Simulation summary

Q: What does DFT (r2SCAN) give for CsTlO2 [P63/mmc] (remark: with spin-orbit coupling)?
A: The E_hull (compound itself excluded from the hull) is 32 meV/atom.

Task: estimate the DFT (r2SCAN) result for the Hf₇WO₁₆ (101̄) surface [P1, triclinic] (remark: may be polar).
Answer: γ_surf 1.45 J/m2

Q: What does DFT (r2SCAN) give for Sr₃Si₂As₄ [C2/c, monoclinic]?
A: The incompressibility is 46 GPa.

Q: What does r2SCAN+rVV10 give for PdPtBi₂ [P3̄m1, trigonal]?
A: The computed band gap is 0.00 eV.